Simulation summary

Calculations on Ta4V2FeRu (space group P4/mmm) (1 + 1 superlattice) with WC (remark: doubtful) yield a magnetocrystalline anisotropy energy (MAE, easy axis positive) of -0.057 meV per atom.
Calculations on MgFePdPt (space group #47) (superlattice with a 1 + 1 repeat) with PBEsol (remark: doubtful) yield a magnetocrystalline anisotropy energy (MAE, easy axis positive) of 0.106 meV per atom and a volumetric magnetocrystalline anisotropy Kmc (positive for easy axis, negative for easy plane) of 1.177 MJ/m³.